r2SCAN + T-matrix gives a Sc dopant on a C site (Sc_C) in 3C-SiC (net charge +3, off-centre Sc in the optimised geometry, akin to an interstitial with an adjacent vacancy) (remark: not checked against measurements; the defect's scattering is probably a little low; a charged defect's resonance can depend on the cell's size; rough, as an atom is too loosely held to be harmonic) a frequency of the lowest phonon-scattering resonance, sharp or broad, determined from scattering phase shifts of 1.6 THz.

PBEsol (partly with r2SCAN force constants) + T-matrix predicts that Na at an interstitial site (Na_i) in GaAs (net charge +1 e) (remark: not checked against measurements; the defect's scattering is probably a little low; a charged defect's resonance can depend on the cell's size) has a frequency of the lowest phonon-scattering resonance, sharp or broad, determined from scattering phase shifts of 3.4 THz.

PBEsol (partly with r2SCAN force constants) + T-matrix gives O at an interstitial site (O_i) in cubic BN (#216) (net charge -2 e) (remark: not checked against measurements; the defect's scattering is probably a little low; a charged defect's resonance can depend on the cell's size) a frequency of the lowest phonon-scattering resonance, sharp or broad, determined from scattering phase shifts of 9.6 THz.

PBEsol (partly with r2SCAN force constants) + T-matrix predicts that an Ir dopant on a Si site (Ir_Si) in zinc-blende Ge0.5Si0.5 (ordered structure, +1 charge state) (remark: not checked against measurements; from a small supercell, whose images affect the defect strongly; the real, disordered material conducts heat much less well) has a frequency of the lowest phonon-scattering resonance, sharp or broad, determined from scattering phase shifts of 1.8 THz.

PBEsol (partly with r2SCAN force constants) + T-matrix gives B at an interstitial site (B_i) in AlN (net charge +3 e) (remark: not checked against measurements; the defect's scattering is probably a little low; a charged defect's resonance can depend on the cell's size; from a small supercell, whose images affect the defect strongly) a frequency of the lowest phonon-scattering resonance, sharp or broad, determined from scattering phase shifts of 4.9 THz.

r2SCAN + T-matrix predicts that a Mn dopant on a Zn site (Mn_Zn) in rhombohedral ZnInGaO4 (#160) (ordered structure, charge state +3, 2 unpaired electrons) (remark: not checked against measurements; the defect's scattering is probably a little low; a charged defect's resonance can depend on the cell's size; leaves out scattering by the defect's spin or reorientation; the real, disordered material conducts heat much less well) has a frequency of the lowest phonon-scattering resonance, sharp or broad, determined from scattering phase shifts of 2.1 THz.